crystal, symmetry, system, method, remark, result
gaseous Mo(OMe)3, -, name: trimethoxomolybdenum, ωB97M-V//ωB97X-D3(BJ), not checked against measurements; a ground state's spin is unsure, ionization energy (adiabatic) 6.42 eV
OH-terminated α-cristobalite SiO₂(101) (4.9 single Si-OH per nm²) after uptake of 4.9 HF per nm², -, "reaction HF(g) → HF(surface, split or whole), 1.63 nm² slab cell", RPA@PBEsol//r2SCAN+rVV10, not checked against measurements, average reaction energy from zero to this coverage -0.73 eV
alpha-Al2O3, R-3c, "interstitial Li, in the lowest form on its migration path", hybrid DFT (HSE06), a rival form or path lies close; not checked against measurements, "V_rel (q = +1, EF = VBM) 4.0 Å3; V_rel (q = +1, EF = CBM) 12.2 Å3"
B-Nb₂O₅, -, "interstitial Cu, each chemical potential set to the energy per atom of the pure element", hybrid DFT (HSE06), a lower state may be missing; not checked against measurements, ΔHf (EF = E_VBM + Eg/2) -0.66 eV; preferred defect charge q with the electron chemical potential at mid-gap 2 e; E_form at the VBM (q = +4) -6.01 eV; E_form at the VBM (q = +3) -5.83 eV; E_form at the VBM (q = +2) -4.83 eV; E_form at the VBM (q = +1) -2.24 eV